Simulation summary

We ran r2SCAN+rVV10 on SiF$_2$ on am-SiO$_2$ with a surface OH concentration of 4.1×10¹⁴ cm⁻² (not dissociated, surface concentration 0.69E14 cm-2) (remark: one small patch, and a learned potential made the glass; the surface is metastable, as it has a lower form; at best metastable, as a reacted form is lower in r2SCAN+rVV10) and found that its distortion energy of the surface on adsorption is 0.21 eV, its adsorbate distortion energy is 0.10 eV, its interaction energy of adsorbate and substrate frozen in their adsorbed geometries is -1.18 eV, its non-local van der Waals contribution to the adsorption energy is -0.14 eV, its change in zero-point vibrational energy on adsorption is 0.04 eV and its highest adsorbate harmonic frequency is 794 cm⁻¹.